First-principles data

formula, system, method, result
the first transition state in the aqueous cleavage of the Si-N bond of Si(SiH3)(NH2)2-NHSiH3 (a cluster model of silicon-rich nitride) by F⁻, "3 further explicit waters, etchant at 1 mol/L, associative path; at this point: Si-F forms", ωB97M-V/SMD//B3LYP-D4, Si-N Wiberg bond order (bond to the leaving group) 0.73; intrinsic atomic orbital charge on the central Si 1.37 e; intrinsic atomic orbital charge on the leaving N -1.19 e; Si-F Wiberg bond order (forming bond) 0.15
"transition state 3 of the Si(NH2)3-NHSi(CH3)3 + HF2⁻ reaction in water (Si–N scission pathway, cluster model of SiCN)", "3 further explicit waters, etchant at 1 mol/L, associative path; at this point: H transfer", ωB97M-V/SMD//B3LYP-D4, Si-N Wiberg bond order (bond to the leaving group) 0.51; intrinsic atomic orbital charge on the central Si 1.75 e; intrinsic atomic orbital charge on the leaving N -0.95 e
first intermediate in the aqueous cleavage of the Si-N bond of Si(NH2)2-NH in the ring Si(NH2)2NH(SiH2NH)2 (a cluster model of silicon nitride) by OH⁻, "3 further explicit waters, etchant at 1 mol/L, associative path; at this point: adduct", ωB97M-V/SMD//B3LYP-D4, Si-N Wiberg bond order (bond to the leaving group) 0.56; intrinsic atomic orbital charge on the central Si 1.68 e; intrinsic atomic orbital charge on the leaving N -1.19 e; Si-O Wiberg bond order (new bond) 0.49
second transition state in the aqueous cleavage of the Si-N bond of Si(NH2)2F-N(SiH3)2 (a cluster model of silicon nitride) by acid hydrolysis with H3O⁺, "3 further explicit waters, etchant at 1 mol/L, associative path; at this point: H transfer", ωB97M-V/SMD//B3LYP-D4, Si-N Wiberg bond order (bond to the leaving group) 0.73; intrinsic atomic orbital charge on the central Si 1.82 e; intrinsic atomic orbital charge on the leaving N -1.34 e
the first transition state in the aqueous cleavage of the Si-N bond of Si(OH)3-NHSi(OH)3 (a cluster model of silicon nitride) by water, "3 further explicit waters, in pure water, associative path; at this point: Si-O forms", ωB97M-V/SMD//B3LYP-D4, Si-N Wiberg bond order (bond to the leaving group) 0.54; intrinsic atomic orbital charge on the central Si 1.88 e; intrinsic atomic orbital charge on the leaving N -0.97 e; Si-O Wiberg bond order (forming bond) 0.18
2nd TS for Si-N cleavage with HF2⁻(aq) as the etching species and the Si(CH3)(NH2)2-NHSiH3 cluster standing in for SiCN, "3 further explicit waters, etchant at 1 mol/L, associative path; at this point: 2 H transfers", ωB97M-V/SMD//B3LYP-D4, Si-N Wiberg bond order (bond to the leaving group) 0.56; intrinsic atomic orbital charge on the central Si 1.71 e; intrinsic atomic orbital charge on the leaving N -1.00 e
the second intermediate in the aqueous cleavage of the Si-N bond of SiF3-NHSiH3 (a cluster model of silicon nitride) by HF2⁻ with NH4⁺, "3 further explicit waters, etchant at 1 mol/L, its parts already together, associative path; at this point: adduct", ωB97M-V/SMD//B3LYP-D4, Si-N Wiberg bond order (bond to the leaving group) 0.57; intrinsic atomic orbital charge on the central Si 2.05 e; intrinsic atomic orbital charge on the leaving N -1.00 e
fourth transition state in the aqueous cleavage of the Si-N bond of Si(NH2)3-N(SiH3)2 (a cluster model of silicon nitride) by H3PO4, "3 further explicit waters, etchant at 1 mol/L, associative path; at this point: Si-O forms and H transfer", ωB97M-V/SMD//B3LYP-D4, Si-N Wiberg bond order (bond to the leaving group) 0.77; intrinsic atomic orbital charge on the central Si 1.75 e; intrinsic atomic orbital charge on the leaving N -1.33 e; Si-O Wiberg bond order (forming bond) 0.04
fifth intermediate in the aqueous cleavage of the Si-N bond of Si(NH2)2F-NHSiH3 (a cluster model of silicon nitride) by H3PO4 with H3O⁺, "3 further explicit waters, etchant at 1 mol/L, its parts already together, associative path; at this point: adduct", ωB97M-V/SMD//B3LYP-D4, Si-N Wiberg bond order (bond to the leaving group) 0.47; intrinsic atomic orbital charge on the central Si 1.82 e; intrinsic atomic orbital charge on the leaving N -0.93 e
silicon nitride cluster model SiF3-N(SiH3)2 in the second intermediate state of its Si–N bond-breaking reaction with aqueous H2F3⁻, "3 further explicit waters, etchant at 1 mol/L, associative path; at this point: adduct", ωB97M-V/SMD//B3LYP-D4, Si-N Wiberg bond order (bond to the leaving group) 0.59; intrinsic atomic orbital charge on the central Si 1.94 e; intrinsic atomic orbital charge on the leaving N -1.33 e
silicon nitride cluster model Si(OH)F2-NHSiH3 in the second intermediate state of its Si–N bond-breaking reaction with aqueous HF2⁻, "3 further explicit waters, etchant at 1 mol/L, associative path; at this point: adduct", ωB97M-V/SMD//B3LYP-D4, Si-N Wiberg bond order (bond to the leaving group) 0.44; intrinsic atomic orbital charge on the central Si 1.99 e; intrinsic atomic orbital charge on the leaving N -0.96 e
the first transition state in the aqueous cleavage of the Si-N bond of Si(CH3)(NH2)2-NHSiH3 (a cluster model of SiCN) by water (helped by H3PO4), "3 further explicit waters, etchant at 1 mol/L, associative path; at this point: Si-O forms", ωB97M-V/SMD//B3LYP-D4, Si-N Wiberg bond order (bond to the leaving group) 0.80; intrinsic atomic orbital charge on the central Si 1.69 e; intrinsic atomic orbital charge on the leaving N -1.15 e; Si-O Wiberg bond order (forming bond) 0.07